First-principles data

Sc3Si5 (P31m), neutral Si interstitial, 24-atom cell / DFT (PBEsol) (remark: doubtful: the average over energy may be far from the value at the Fermi level itself, and can even change the other way) / N(E) within ~0.4 eV of E_F: 0.401 states/eV per atom